DFT results

We ran r2SCAN+D3(BJ) on the neutral Au_{i} defect in monoclinic Au2AgTe4 in C2/c (28-atom cell, from the pure elements) (remark: doubtful: it includes the strain energy of another functional's geometry) and found that its defect formation enthalpy ΔH_f is 0.01 eV.

We ran DFT (PBEsol) on the neutral O_{i} defect in rhombohedral Cu3TaS3Te in R3m (32-atom cell, from the pure elements) and found that its defect formation enthalpy ΔH_f is -0.77 eV.

We ran PET-MAD-S 1.6 (machine-learned potential) on the neutral Cu_{Ga} defect (3-fold site) in trigonal La2Cu3Ga6 in P31m (33-atom cell, from the pure elements) and found that its defect formation enthalpy ΔH_f is 1.04 eV.

We ran TM on a neutral Cu-on-Ni antisite in TiNi4Cu in F-43m (24-atom cell, from the pure elements) (remark: doubtful: it includes the strain energy of another functional's geometry) and found that its defect formation enthalpy ΔH_f is 0.38 eV.

We ran r2SCAN+rVV10 on a neutral Sn-on-Se antisite (site 4 of 4) in Pb5Sn2Se7 in Immm (28-atom cell, from the pure elements) (remark: doubtful: it includes the strain energy of another functional's geometry) and found that its defect formation enthalpy ΔH_f is 2.83 eV.

When the neutral v_{Ga} defect in monoclinic Ba3Zn4Ga2 in C2/m (27-atom cell, from the pure elements) is calculated with r2SCAN+SOC (remark: doubtful: it includes the strain energy of another functional's geometry), the defect formation enthalpy ΔH_f is 1.05 eV.

We ran MS-PBEl on a neutral Ga vacancy in In4Ga3Sb7 in R3 (28-atom cell, from the pure elements) (remark: doubtful: it includes the strain energy of another functional's geometry) and found that its defect formation enthalpy ΔH_f is 2.30 eV.

We ran optB86b-vdW on the neutral v_{Te} defect in tetragonal Ti3Te2 in I4/mmm (45-atom cell, Ti-rich) (remark: doubtful: it includes the strain energy of another functional's geometry) and found that its defect formation enthalpy ΔH_f is 1.16 eV.

We ran HSE06 hybrid DFT on a neutral Pd vacancy (site 4 of 5) in ScPd14Ag in P4/mmm (32-atom cell, from the pure elements) (remark: doubtful: it includes the strain energy of another functional's geometry) and found that its defect formation enthalpy ΔH_f is 1.19 eV.

When a neutral Te vacancy in La4As2TeS in Imma (32-atom cell, from the pure elements) is calculated with AM05 (remark: doubtful: it includes the strain energy of another functional's geometry), the defect formation enthalpy ΔH_f is 3.94 eV.

We ran r2SCAN+SOC on a neutral Sr vacancy in SrCoSi in P4/nmm (24-atom cell, from the pure elements) and found that its defect formation enthalpy ΔH_f is 2.52 eV.

When the neutral v_{Ba} defect in orthorhombic BaMg5Ga2 in Immm (32-atom cell, from the pure elements) is calculated with DFT (PBEsol), the defect formation enthalpy ΔH_f is 3.06 eV.

When the neutral v_{Ba} defect in tetragonal Ba2Ag6As5 in I4/mmm (26-atom cell, from the pure elements) is calculated with r2SCAN meta-GGA, the defect formation enthalpy ΔH_f is 3.82 eV.

We ran HSE06 hybrid DFT on the neutral Mg_{Pd} defect in orthorhombic MgPdCuO4 in Imma (28-atom cell, from the pure elements) (remark: doubtful: it includes the strain energy of another functional's geometry) and found that its defect formation enthalpy ΔH_f is -2.32 eV.

When a neutral Se vacancy (site 3 of 4) in MoVS2Se2 in Pm (24-atom cell, from the pure elements) is calculated with PET-OMat-S (machine-learned potential) (remark: doubtful: it includes the strain energy of another functional's geometry), the defect formation enthalpy ΔH_f is 1.72 eV.

When the neutral Ir_{In} defect in tetragonal MgIr2In in P4/mmm (32-atom cell, from the pure elements) is calculated with DFT (PBEsol), the defect formation enthalpy ΔH_f is 1.43 eV.

When the neutral v_{O} defect (site 3 of 3) in hexagonal LiMnBO3 in P-6 (36-atom cell, from the pure elements) is calculated with r2SCAN+rVV10 (remark: not the ground state), the defect formation enthalpy ΔH_f is 6.44 eV.

When the neutral v_{Cd} defect (site 6 of 7) in rhombohedral Cd7ZnS7Te in R3m (48-atom cell, from the pure elements) is calculated with MACE-MPA-0 (machine-learned potential), the defect formation enthalpy ΔH_f is 2.76 eV.

We ran r2SCAN meta-GGA on the neutral v_{Cr} defect in tetragonal Ta4WCr in P4/mmm (24-atom cell, from the pure elements) and found that its defect formation enthalpy ΔH_f is 2.18 eV.

We ran MACE-MPA-0 (machine-learned potential) on the neutral O_{i} defect in tetragonal CaAg2Si2 in I4/mmm (25-atom cell, from the pure elements) and found that its defect formation enthalpy ΔH_f is -3.12 eV.

We ran r2SCAN meta-GGA on a neutral S-on-Ag antisite in YAgS2 in P3m1 (36-atom cell, from the pure elements) (remark: doubtful: a label or description may not fit the structure that was computed) and found that its defect formation enthalpy ΔH_f is 1.78 eV.

When the neutral Se_{S} defect in orthorhombic Sr3SSe2 in Immm (30-atom cell, from the pure elements) is calculated with PBEsol+D3 (remark: doubtful: it includes the strain energy of another functional's geometry), the defect formation enthalpy ΔH_f is 0.23 eV.

When a neutral Ge-on-Fe antisite in CaMnFeGe2 in I-4m2 (25-atom cell, from the pure elements) is calculated with r2SCAN meta-GGA, the defect formation enthalpy ΔH_f is 0.07 eV.

When a neutral N interstitial in RhPtNiAl3 in P4mm (24-atom cell, from the pure elements) is calculated with DFT (PBEsol), the defect formation enthalpy ΔH_f is 0.96 eV.